Computed values

The (10$\bar{1}$4) facet of AlTiN$_{2}$ in R$\bar{3}$m, No. 166 was studied in r2SCAN, where its work function φ equals 2.68 eV.
Within r2SCAN, the (01-12) surface of Li4CuGa2 in R-3m is found to have a work function φ of 3.01 eV.
Within r2SCAN, the (110) surface of ZrNiBi in F-43m (no spin) is found to have a work function φ of 4.06 eV.
The (101) facet of Fe$_{3}$Co$_{2}$Ir$_{3}$ in P4/mmm, No. 123 was studied in r2SCAN, where its work function φ equals 4.33 eV.
The (110) facet of PdZn$_{3}$ in I4/mmm, No. 139 was studied in r2SCAN, where its work function φ equals 4.45 eV.
Within r2SCAN, the (110) facet of PtSnO$_{4}$ in P2$_{1}$2$_{1}$2, No. 18 is found to have a work function φ of 6.90 eV.
Within r2SCAN+D4, the (01$\bar{1}$3) facet of Y$_{2}$TaC$_{2}$ in P$\bar{3}$m1, No. 164 is found to have a work function φ of 3.30 eV.
The (110) facet of Tm$_{4}$As$_{3}$S$_{3}$ in P4mm, No. 99 was studied in r2SCAN, where its work function φ equals 3.37 eV.
The (211) facet of LiGe in P4/mmm, No. 123 was studied in r2SCAN, where its work function φ equals 3.76 eV.
The (105) facet of α-WB in I4$_{1}$/amd, No. 141 was studied in r2SCAN, where its work function φ equals 4.96 eV.
Within r2SCAN, the (111) facet of CoAl$_{2}$ in Fm$\bar{3}$m, No. 225 (no spin) is found to have a work function φ of 4.30 eV.
Within r2SCAN+rVV10, the (10$\bar{1}$) facet of Hg$_{2}$PoSe in P2/m, No. 10 is found to have a work function φ of 4.86 eV.
The (211) facet of TiWRe$_{2}$ in Fm$\bar{3}$m, No. 225 was studied in r2SCAN, where its work function φ equals 4.16 eV.
The (10-13) surface of Os2TiAl in P63/mmc was studied in r2SCAN, where its work function φ equals 4.63 eV.
The (031) surface of Bi2Sb in Pmma was studied in r2SCAN+rVV10, where its work function φ equals 4.16 eV.
Within r2SCAN, the (10$\bar{1}$7) facet of Ti$_{2}$WB$_{2}$C$_{2}$ in R$\bar{3}$m, No. 166 is found to have a work function φ of 4.07 eV.
Within r2SCAN, the (310) surface of HfZrCu in C2/m is found to have a work function φ of 3.98 eV.
Within r2SCAN, the (11$\bar{2}$2) facet of Zr$_{5}$Al$_{3}$C in P6$_{3}$/mcm, No. 193 is found to have a work function φ of 3.62 eV.
Within r2SCAN, the (100) facet of FeNi$_{2}$ in Cmmm, No. 65 is found to have a work function φ of 4.74 eV.
The (221) surface of RuAl3 in Pm-3m was studied in r2SCAN, where its work function φ equals 4.18 eV.
The (001) facet of ZrCr$_{2}$ in I4$_{1}$/amd, No. 141 was studied in r2SCAN, where its work function φ equals 3.63 eV.
The (100) facet of NaPbPt$_{6}$O$_{8}$ in Pm$\bar{3}$, No. 200 was studied in PBEsol, where its work function φ equals 4.61 eV.
The (010) facet of Co$_{2}$TiO$_{6}$ in P2$_{1}$/c, No. 14 was studied in r2SCAN, where its work function φ equals 7.24 eV.
Within r2SCAN, the (110) facet of W$_{3}$Tc in Fm$\bar{3}$m, No. 225 is found to have a work function φ of 4.88 eV.
The (130) facet of Ti$_{3}$InN in Cmcm, No. 63 was studied in r2SCAN, where its work function φ equals 3.92 eV.
Within r2SCAN+rVV10, the (01$\bar{1}$1) facet of TiV$_{2}$ in P$\bar{3}$m1, No. 164 is found to have a work function φ of 4.57 eV.
Within r2SCAN, the (111) facet of cubic NiP$_{2}$ (no spin) is found to have a work function φ of 5.10 eV.
Within r2SCAN, the (111) facet of WOs in Pmma, No. 51 is found to have a work function φ of 4.94 eV.
Within r2SCAN, the (001) surface of AgZn3 in P-4m2 is found to have a work function φ of 4.49 eV.
The (0001) surface of Ti6Ge2N9 in P-3m1 was studied in r2SCAN, where its work function φ equals 5.32 eV.
The (110) surface of Mg2ZnGa in I4/mcm was studied in r2SCAN, where its work function φ equals 4.10 eV.
Within r2SCAN, the (102) facet of SrCaF in P4/nmm, No. 129 is found to have a work function φ of 2.68 eV.